First-principles data

AgCu₂BiF₈ (silver copper bismuth fluoride) (I422), neutral Ag on the Cu site, 24-atom host supercell by r2SCAN → highest spin magnetic moment among all atomic sites 0.763 Bohr magnetons
intermetallic CoPtNi₂ (P4mm) by SevenNet-l3i5 (machine-learned potential) → average volume per atom 12 Å^3/atom
SrCuTiH₆ (strontium copper titanium hydride) (F4̄3m), neutral Ti on the Sr site, 36-atom host supercell by PBEsol → near-Fermi-level density of states (DOS, window half-width ≈ 0.4 eV) 0.317 states/eV per atom, spin polarization ratio near the Fermi energy 34.93 %, total spin magnetic moment of the cell 6.019 Bohr magnetons, highest spin magnetic moment among all atomic sites 1.854 Bohr magnetons
Sc₆Sb₂P (P6̄2m), In-for-Sb substitution, x_In = 16.7% by r2SCAN → a-axis lattice constant 7.619 Å, c lattice constant 3.872 Å, mean distance between the dopant and its 9 nearest neighbours 3.033 Å, change in cell volume per atom 0.324 %
Zr₂CrN₃ (zirconium chromium nitride) (Immm), (010) slab, 4.5 Å slab by PBEsol → near-Fermi-level density of states (DOS, window half-width ≈ 0.2 eV) 0.352 states/eV per atom, spin polarization ratio near the Fermi energy 4.44 %, highest spin magnetic moment among all atomic sites 2.469 Bohr magnetons
InSb₃S₂Te₄ (P1), isolated sheet, layer number N = 1 by HISS → E_vac − E_VBM 6.0 eV
ordered Hf₀.₂₅Zr₀.₇₅TiMnRu (P4̄3m) by PBEsol → incompressibility 194 GPa
intermetallic Pt₁₂AgZn₃ (P4/mmm), neutral Pt vacancy (site 4 of 5), 32-atom host supercell by r2SCAN → near-Fermi-level density of states (DOS, window half-width ≈ 0.4 eV) 0.721 states/eV per atom